Simulation summary

reaction Ru(C2H5)Cp(CO)2* + O* → Ru(C2H5)Cp(CO)* + CO2* on Ru(0001) precovered with 7.5 O per nm², lateral cell area: 1.59 nm² / r2SCAN+rVV10//rev-vdW-DF2 (remark: the same calculation in rev-vdW-DF2 missed its lab check on clean surfaces' barriers; the clean surface's value is doubtful; the barrier may be too low, as DFT didn't follow the whole path; the clean surface's cell may differ in width) / energy of the transition state less that on the clean surface, both relative to the gas: 1.91 eV
rutile-based superlattice of TiO$_{2}$ and GeO$_{2}$ layered parallel to the (110) plane, 2 and 2 cation planes in turn, stress-free, space group Pmma / r2SCAN+rVV10 (remark: not checked against measurements) / mean bond length of Ti: 1.936 Å / shortest bond of Ti: 1.915 Å / effective coordination number of Ti: 6 / largest displacement of Ti from its ideal site: 0.04 Å / mean bond length of Ge: 1.907 Å / shortest bond of Ge: 1.887 Å
Si$_{0.5}$Ge$_{0.5}$(100)-(2×1) with one F per dimer atom, etch step (*Ge)2(*SiF)GeF + HF(g) → (*Ge)2GeF2 + *SiHF (HF breaking the Ge-Si dimer bond), A = 1.22 nm² per surface cell / r2SCAN+rVV10 (remark: not checked against measurements; one random arrangement of the alloy) / adsorption energy before reaction (negative if bound): -0.47 eV / reaction energy (from the separated reactants to the product): -0.91 eV
pristine NiAl (110) facet, surface Al atom (bonded to 6 Ni and 4 Al, and to O of the adsorbate; 0.1 Å above the adsorbate-free surface's top heavy atom; one of 2 alike) beside intact adsorbed SO2, adsorption density 1.08 nm⁻² / r2SCAN ΔSCF on r2SCAN+rVV10 geometries (remark: its lab check passed, but had no case like this; its calibration, in a metal, may not carry over) / core-level Al 2p3/2 binding energy (from the Fermi level, calibrated to one measured line): 72.81 eV
gaseous AlH(SMe), name: hydrido(methanethiolato)aluminium / ωB97M-V//ωB97X-D3(BJ) (remark: not checked against measurements) / vertical ionization energy: 7.59 eV / adiabatic ionization energy: 6.79 eV / vertical electron affinity: 1.15 eV / adiabatic electron affinity: 1.58 eV / anion vertical detachment energy: 1.86 eV
Co(0001) with a terrace I coverage of 4.8 nm⁻², etch step *CoI + *I → CoI2(g) (the Co is an adatom, and takes I from the terrace), A = 0.84 nm² per surface cell / r2SCAN+rVV10 (remark: other bonds change too) / Bader charge of the reacting I atom at the transition state: -0.28 e
amorphous phase of In-Ga-Zn-O with 2:2:1 cation stoichiometry, O atom (bonded to 2 Ga and 1 Zn at 1.81 to 1.93 Å), sample 1, generated by quenching, no defect introduced / LAK on r2SCAN geometries (remark: such values missed their lab check; a learned potential made the glass) / quadrupole coupling C_Q of ¹⁷O: 5.36 MHz
InGaZnO4 (space group P2/m), Li on Zn's site next to a vacancy of O, with its cations ordered, in its lowest form at each charge / DFT-HSE06 (remark: a charge isn't stable at this strain; not checked against measurements) / transition level above the valence band top at +2% biaxial strain in the (001) plane (+1/-1): 2.887 eV
fully strained (unrelaxed in-plane) epitaxial Ti layer on Al(100) / r2SCAN+rVV10 (remark: this method missed its lab check on wetting) / energy per atom to add monolayer 1 from the unstrained bulk metal (negative if it wets): 0.13 eV / energy per atom to add monolayer 2 from the unstrained bulk metal: -0.21 eV / energy per atom to add monolayer 3 from the unstrained bulk metal: 0.09 eV / change in surface energy from the first monolayer, against the bulk metal: 0.27 J/m² / binding energy per atom of the first monolayer against free atoms (positive if bound): 4.74 eV / energy per atom to bury the first monolayer under the substrate's top layer: -0.90 eV
gas-phase reaction Se(vinyl)Cl → SeCl + vinyl / CCSD(T)//PBE0-D3(BJ) (remark: not checked against measurements) / bond dissociation enthalpy at 298 K: 299.3 kJ/mol
bare (0001) surface of α-Al$_{2}$O$_{3}$, surface Al atom (bonded to 2 O, and to 2 F of the adsorbate; 0.9 Å above the adsorbate-free surface's top heavy atom) beside the adsorbed product of the step MoF6 → MoF5* + F*, adsorption density 0.73 nm⁻² / r2SCAN on r2SCAN+rVV10 geometries (remark: the product may have lower forms) / Bader charge of Al (ground state): 2.51 e / Bader charge of Al (with the core hole, counting its charge): 3.02 e
CF$_{4}$ adsorbate on the clean (111) surface of rhodium, adsorbed as the whole molecule, 1.01 per square nanometre / r2SCAN+rVV10 (remark: this method missed its lab check) / adsorption energy (negative if bound): -0.27 eV
amorphous phase of In-Ga-Zn-O with 1:3:2 cation stoichiometry, O atom (bonded to 2 Ga and 1 Zn; 2.88 Å from the defect) at an O vacancy holding one H (charge -1; as H on metal; the missing O was bonded to 2 In and 1 Ga; nearest metals Ga at 1.8 Å, In at 1.8 Å, In at 2.0 Å, Ga at 3.2 Å and Ga at 3.2 Å) / HSE06 on r2SCAN geometries (remark: such values missed their lab check; a learned potential made the glass; it may ionize in a larger cell; metals trap two of the electrons, and in HSE06 such forms are almost never as stable as charge +1) / quadrupole coupling C_Q of ¹⁷O: -4.52 MHz
intermediate in the aqueous cleavage of the Si-O bond of Si(CH3)3-OSi(OH)3 (a cluster model of a silylated oxide or low-k film) by NH2O⁻, 3 further explicit waters, etchant at 1 mol/L, associative path; at this point: adduct / B3LYP-D4/C-PCM / Si-O distance (bond to the leaving group): 1.942 Å
dissociative ionization of gaseous IrF$_{2}$Cl into IrF$_{2}$ + Cl⁺ + 2 e⁻ by electron impact / PBE0-D3(BJ)//ωB97X-D3(BJ) (remark: not checked against measurements) / thermochemical threshold energy at 0 K: 15.58 eV
bare Mo(110), C atom (bonded to 2 N, and to 3 Mo of the surface) of intact adsorbed 1,3-dimethylimidazol-2-ylidene, coverage 0.89 per nm² / r2SCAN on r2SCAN+rVV10 geometries / Bader charge of C (ground state): 0.13 e / Bader charge of C (with the core hole, counting its charge): -0.51 e / adsorbate's gain of Bader electrons with the core hole (which overstates the charge transfer): 0.89
polar dissociation of an isolated NH$_{2}$OH molecule to H$_{2}$NO⁺ and H⁻ by electron impact, parent molecule: hydroxylamine / B2GP-PLYP-D3(BJ)//ωB97X-D3(BJ) (remark: not checked against measurements) / thermochemical threshold energy at 0 K: 11.77 eV
aqueous oxidation of the Ge-Ge bond of GeH2(GeH3)-GeH3 (a cluster model of germanium) by H2O2 with H3O⁺, 3 extra explicit H2O, preassociated etchant at 1 mol/L, concerted oxidation / ωB97M-V/SMD//B3LYP-D4 (remark: this method missed its lab check; probably too high, as this functional overestimates saddles with a long O-O bond) / Gibbs energy of the transition state relative to the separated reactants (2 Ge-O bonds form, Ge-Ge breaks, O-O breaks and H transfer, 25 °C): 148.3 kJ/mol
CH$_{2}$CHCHCH$_{2}$ on the (211) surface of iridium / detailed balance with unit sticking on rev-vdW-DF2 (remark: this method missed its lab check on binding energies) / log10 of the desorption rate constant in s⁻¹ (200 °C): -17.3 / log10 of the desorption rate constant in s⁻¹ (300 °C): -11.2 / log10 of the desorption rate constant in s⁻¹ (400 °C): -6.9
isolated neutral Cr–Mo diatomic system, lowest-energy state found, with respect to the isolated atoms / scalar-relativistic PBE0 (remark: not checked against measurements) / interaction energy (1.2 Å apart): 30.06 eV / interaction energy (1.3 Å apart): 15.91 eV / interaction energy (1.4 Å apart): 7.845 eV / interaction energy (1.5 Å apart): 3.561 eV / interaction energy (1.6 Å apart): 1.317 eV / interaction energy (1.8 Å apart): -0.425 eV
clean (110) surface of tungsten, reaction [C4H11O3Si]H* + HfCl4 → [C4H11O3Si]HfCl3* + HCl at a full inhibitor layer of butyltrihydroxysilane (bound by Si(nBu)(OH)3 → SiC4H11O3* + ½ H2; 5.4 per nm²), slab cell with a surface area of 1.48 nm² / rev-vdW-DF2//r2SCAN+rVV10 (remark: not checked against measurements; from a constrained structure, not a true saddle) / transition-state energy (relative to the separated reactants): 1.59 eV / activation barrier (from the adsorbed state): 1.93 eV
C-type yttrium oxide, oxygen vacancy (V$_{O}$), total spin moment of 0 μB in the 0 charge state and 1 μB in the -1 charge state / DD-r2SCAN (remark: such values missed their lab check) / relaxation energy (charge 0, from the geometry of charge -1): 0.84 eV / Huang Rhys factor (charge 0, from the geometry of charge -1): 20 / effective phonon energy (charge 0, along the 0/-1 configuration coordinate): 35 meV / relaxation energy (charge -1, from the geometry of charge 0): 0.78 eV / Huang Rhys factor (charge -1, from the geometry of charge 0): 18 / effective phonon energy (charge -1, along the 0/-1 configuration coordinate): 33 meV
diamond cubic Si (space group Fd-3m), In on Si's site next to interstitial Fe, charge +1, spin 2, about Cs symmetry, nucleus: Si with 4 Si at 2.36 to 2.41 Å and 1 Fe at 2.83 Å, 2.83 Å from the atom with the most spin / r2SCAN on HSE06 geometries / net spin on the atom (in its Voronoi cell): -0.009 electrons
rearranged form of amorphous SiO2 with F, one impact of a neutral 5 eV Cl atom, incident along the normal, aimed at a point 0.1 Å from the highest Si atom, on a line that passes 0.89 Å from F 0.8 Å above the top and 0.10 Å from Si 0.4 Å below the top, slab at 0 K, depths below the host's highest atom, negative above it / r2SCAN molecular dynamics (remark: one trajectory, not a mean; a learned potential made the glass) / kinetic energy of the projectile (at 112.4 fs): 0.02 eV / kinetic energy of the projectile (at 154.3 fs): 0.19 eV / kinetic energy of the projectile (at 190.3 fs): 0.86 eV / kinetic energy of the projectile (at 217.3 fs): 0.93 eV
perovskite-phase CaTiO$_{3}$ with 1 scandium and 1 tantalum co-substituted for titanium in every 8 formula units, lowest-energy configuration found, zero stress, space group P1 / r2SCAN+rVV10 (remark: not checked against measurements) / mean bond length of Sc: 2.063 Å / shortest bond of Sc: 2.056 Å / effective coordination number of Sc: 6 / largest displacement of Sc from its ideal site: 0.01 Å / largest displacement of O from its ideal site: 0.57 Å
NiSi (nickel monosilicide) (space group Pmmn), orientation-averaged, single crystal, totally diffuse boundaries (p = 0), setting with a < b / RPBE + a Boltzmann size-effect model (remark: not checked against measurements; its bulk resistivity comes from a calculation that missed its lab check) / thin-film resistivity at 295 K (5 nm thick): 23.5 μΩ cm / thin-film resistivity at 295 K (10 nm thick): 17.4 μΩ cm / thin-film resistivity at 295 K (20 nm thick): 14.0 μΩ cm / thin-film resistivity at 295 K (50 nm thick): 12.0 μΩ cm
Σ59 (553)[1-10] symmetric tilt grain boundary in rock-salt TaC / DFT-r2SCAN (remark: not checked against measurements) / work of separation to the crystal's plain, relaxed faces: 5.32 J/m² / work of cleaving the perfect crystal on the boundary's planes: 7.50 J/m²
the reaction Al(CH3CH(CH2)CH3)3Cl* + RuCl(CO)3* → Al(CH3CH(CH2)CH3)2Cl* + Ru(CH3CH(CH2)CH3)Cl(CO)3* on Al-terminated RuAl(100) / RPBE//rev-vdW-DF2 (remark: a much lower path may exist) / activation barrier from the separately adsorbed reactants: 1.89 eV
CH$_{2}$NC on the (111) surface of nickel / r2SCAN+rVV10//rev-vdW-DF2 (remark: the same calculation in rev-vdW-DF2 missed its lab check) / formation energy (against CH4(g), NH3(g) and H2(g)): 3.71 eV
180° domain wall on the (110) plane in tetragonal KNbO$_{3}$, -1% in-plane biaxial strain, polar axis out of plane / r2SCAN+rVV10 (remark: not checked against measurements) / calculated band gap (of a single domain, on the supercell's k-mesh): 2.09 eV / calculated band gap (with the walls, on the supercell's k-mesh): 2.08 eV / valence band edge relative to a single domain's: 0.00 eV / conduction band edge relative to a single domain's: -0.01 eV
TiN(100) (clean surface), reaction Ru(EtCp)(dmpd) → Ru(EtCp)* + dmpd* (Ru(EtCp)(dmpd) = (2,4-dimethylpentadienyl)(ethylcyclopentadienyl)ruthenium) at a full inhibitor layer of acetylacetone (enol) (bound by Hacac → C5H7O2* + ½ H2; 3.4 per nm²), less one molecule per cell,, 1.78 nm² supercell, gas pressure 10 Pa / transition-state theory on rev-vdW-DF2//r2SCAN+rVV10 (remark: not checked against measurements; from a constrained structure, not a true saddle; its electronic state is in doubt; with estimated vibrations) / Arrhenius activation energy of the reaction from the adsorbed state (250 °C): 5.32 eV / log10 of the rate constant of the reaction from the adsorbed state in s⁻¹ (250 °C): -37.7
amorphous TiO2 with 4.1 OH per nm², reaction O-H* + HfCl4 → O-HfCl3* + HCl at a full inhibitor layer of acetylacetone (enol) (bound by Hacac + OH* → C5H7O2* + H2O; 2.0 per nm²), 1.46 nm² cell / r2SCAN+rVV10 (remark: one patch of a glass that a learned potential made) / reacting H-Cl distance at the transition state: 1.72 Å / reacting Hf-O distance at the transition state (shorter of two): 2.21 Å / reacting Hf-O distance at the transition state (longer of two): 3.46 Å / reacting O-H distance at the transition state: 1.08 Å / reacting Hf-Cl distance at the transition state: 3.33 Å